Compound	Symmetry	Functional	Remark	Enthalpy of mixing ΔH_mix from the P63/mmc end members RbI and RbCl [meV atom⁻¹]
Rb6ICl5	P-62m	optB88-vdW	doubtful: it includes the strain energy of another functional's geometry	15.62